Calculated properties

formula, space group, case, method, remark, highest zone-center phonon [cm-1]
SbSO, "I4/mmm, tetragonal", -, PET-MAD-S 1.6 (machine-learned potential), without LO-TO splitting, 532
Mg₃AlGaS₆, "R3m, rhombohedral", -, DFT-PBEsol, without LO-TO splitting, 423
WC-type TaC, -, applied [112̄0]–[11̄00] shear of +3.38%, DFT-PBEsol, without LO-TO splitting, 523
NaRuPb₂O₆, "R3, rhombohedral", -, MACE-MPA-0 (machine-learned potential), without LO-TO splitting, 528
La3As2P, P-3m1, -, optB88-vdW, without LO-TO splitting, 248
Sc2ZnGeO6, R3, +3.6% shear strain between [11-20] and [1-100], DFT-PBEsol, without LO-TO splitting, 651
Zn₆Te₅S, "Cm, monoclinic", -1% (001) biaxial strain, r2SCAN+D3(BJ), without LO-TO splitting, 290
Zn₃MoN₄, "I4̄2m, tetragonal", -, DFT (LDA), without LO-TO splitting, 860
RhScBr₆, "C2, monoclinic", in the RhAlBr₆ lattice, HSE06+D3, without LO-TO splitting, 290
Mg₃BN₃, "P4/mmm, tetragonal", -, DFT-HSE06, without LO-TO splitting, 1796
TiAuAl, "P6₃/mmc, hexagonal", -, DFT-PBEsol, without LO-TO splitting, 332
B2 MnPd, "Pm3̄m, cubic", -, DFT-PBEsol, not the ground state; without LO-TO splitting, 210
Li₂PbGeS₄, "I4̄2m, tetragonal", uniaxially strained by -1.2% along [001], DFT-r2SCAN, without LO-TO splitting, 391
V₃Mo₂, "R3̄m, rhombohedral", at a pressure of 12 GPa, PET-OMat-S (machine-learned potential), without LO-TO splitting, 289
CdGaAsS, "R3m, rhombohedral", -, WC, without LO-TO splitting, 310
CsB₂NbO₆, "R3̄m, rhombohedral", -, N12, without LO-TO splitting, 1239